Simulation summary

reaction Ti(N(CH3)2)3(NH2)(Cp)* → Ti(N(CH3)2)3Cp(NH)* + H* on N/Ti-terminated TiN(100) by harmonic transition-state theory on RPBE//rev-vdW-DF2 => log10 of the forward rate constant in s⁻¹ (200 °C) 0.8, log10 of the forward rate constant in s⁻¹ (300 °C) 2.8, log10 of the forward rate constant in s⁻¹ (400 °C) 4.3, log10 of the backward rate constant in s⁻¹ (300 °C, per site at unit coverages) 6.4
dimerized Ge(100) slab (2×1 reconstruction, one terminal H per dimer atom), band of the symmetric C-H stretch of CH3 bonded to N (the lower in wavenumber of 2 such; 2 modes per cell) at the reacting site after the step Ge-H* + Hf(NEtMe)4 → Ge-Hf(NEtMe)3* + HNEtMe, A_cell = 1.3 nm² by DFT-PBEsol (remark: not checked against measurements; the product may have lower forms; rough, from few k-points) => infrared intensity (per cell, summed over both in-plane directions) 39 km/mol
electron-induced heterolytic dissociation HfF₄(AsH₃) → HfF₄⁻ + AsH₃⁺ in the gas phase by PBE0-D3(BJ)//ωB97X-D3(BJ) (remark: not checked against measurements) => thermochemical threshold energy at 0 K 9.60 eV
dissociation of adsorbed AlH(CH₃)₂Cl into adsorbed Al(CH₃)₂Cl and H on the Al/Sc-terminated Al₃Sc(111) surface by rev-vdW-DF2 (remark: this method missed its lab check) => activation barrier from the adsorbed reactant 0.10 eV
the gas-phase dissociative electron attachment e⁻ + Co(CO)2(NO)(CNMe) → Co(CO)(NO)(CNMe)⁻ + CO, CNMe: methyl isocyanide by r2SCAN-D4//ωB97X-D3(BJ) (remark: not checked against measurements; the double hybrid and the other functionals disagree) => thermochemical threshold energy at 0 K 0.40 eV
3C-SiC, Sb incorporated on the Si sublattice by DD-RSH-CAM => distance from the Sb atom to its nearest neighbour, C (charge +1) 2.05 Å, displacement of the Sb atom from the lattice site (charge +1) 0.00 Å
SiH3(NMe2) adsorbed on amorphous SiO2 with 4.1 Si-CH3 per nm², coverage 0.69 per nm², intact by r2SCAN+rVV10 (remark: not checked against measurements; one small patch, and a learned potential made the glass) => adsorption energy (negative if bound) -0.50 eV
isolated neutral Se–Rb diatomic system, state: lowest found, energy reference: free atoms by scalar-relativistic r2SCAN (remark: not checked against measurements) => interaction energy (0.7 Å apart) 630.1 eV, interaction energy (0.8 Å apart) 383.4 eV, interaction energy (0.9 Å apart) 247.2 eV, interaction energy (1 Å apart) 164.7 eV, interaction energy (1.1 Å apart) 111.0 eV, interaction energy (1.2 Å apart) 74.77 eV
additional ruthenium atom in the amorphous LaAlO₃ matrix, charge: 0, configurational average over supercells by DFT-r2SCAN (remark: a learned potential made the glass) => Bader charge of Ru (at the start of migration) 0.21 e, net spin moment (at the start of migration) 0 μB, distance from Ru to its nearest atom (at the start of migration) 2.10 Å, strain energy of the glass (at the start of migration) 1.25 eV
[Ru(H₂O)₆]³⁺ in aqueous solution, spin-1/2 octahedral complex by B3LYP-D4/C-PCM with 12 explicit outer waters => mean bond length from Ru to water 2.058 Å, mean number of hydrogen bonds donated to the outer waters 12, mean number of hydrogen bonds accepted from the outer waters 2
InGaZnO4 in P2/m, Si on Ga's site next to Zn on Ga's site, Ga and Zn ordered in rows, charge 0, C1 symmetry, local vibrational mode: the 2nd highest of 4 by RPBE at r2SCAN's lattice (remark: its lab check passed, but had no case like this) => harmonic wavenumber 855 cm-1
isolated neutral B–Xe diatomic system, head-on approach along the lowest potential curve found, at the stated c.m. energy by scalar-relativistic CCSD(T) (remark: not checked against measurements) => distance of closest approach (at 3000 eV) 0.2593 Å
the gas-phase reaction TiBr3 → TiBr2 + Br by a collision-limit estimate on ωB97M-V//PBE0-D3(BJ) (remark: not checked against measurements; unsure, as CCSD(T) disagrees) => log10 of an upper bound on the high-pressure rate constant in s⁻¹ (200 °C) -21.1, log10 of an upper bound on the high-pressure rate constant in s⁻¹ (300 °C) -14.5, log10 of an upper bound on the high-pressure rate constant in s⁻¹ (400 °C) -9.9
gas-phase dissociation GaMe(OMe) → Ga(OMe) + CH3 by r2SCAN-D4//ωB97X-D3(BJ) (remark: not checked against measurements) => bond dissociation energy at 0 K 0.90 eV
bare (111)-oriented rhodium surface, C atom (in C4H9S; bonded to 3 H and C) of reacted BuSH (split into C4H9S (on Rh) and H (on Rh)), adsorbed at an areal density of 1.01/nm² by RPBE ΔSCF on r2SCAN+rVV10 geometries (remark: not checked against measurements; other products may be lower) => core-level C 1s binding-energy shift (relative to C bonded to 3 H and C in gaseous BuSH, after adding the adsorbate-free surface's work function) -1.14 eV
rutile SnO2 in P42/mnm, vacancy of O next to a vacancy of Sn, charge -1, spin 1/2, about C1 symmetry, nucleus: O with 2 Sn at 2.07 to 2.09 Å, with the most spin by DFT-HSE06 => principal ¹⁷O hyperfine value (smallest in size) 81.3 MHz, principal ¹⁷O hyperfine value (middle in size) 85.3 MHz, principal ¹⁷O hyperfine value (largest in size) -319 MHz, core-polarization part of the isotropic ¹⁷O hyperfine coupling 115 MHz